| formula | space group | system | functional | electron affinity (EA) [eV] |
|---|---|---|---|---|
| trigonal CaMg₂P₂O₈ (101̄1) | P3̄ | 11.5 Å film | HISS | 1.5 |
| monoclinic RbCl₂F (010) | Cm | 9.2 Å film | r2SCAN | 3.5 |
| ScInAl2N4 | P3m1 | (11-20) surface, 5.0 Å film | HSEsol | 3.3 |
| tetragonal CsRbH₂Cl₄ (100) | I422 | 3.6 Å film | SG4 | 1.4 |